Q: What does r²SCAN give for Rh6CrMo3 [#11]?
A: The volume is 14.1 A^3/atom.

Task: estimate the r²SCAN result for Al2ZnAu4 [#55].
Answer: volume 17.7 A^3/atom

Task: estimate the r²SCAN result for Ti12Sb3Te [#47].
Answer: volume 17.8 A^3/atom

Q: What does r²SCAN give for Sc3ZrAu4 [R-3m]?
A: The volume is 19.5 A^3/atom.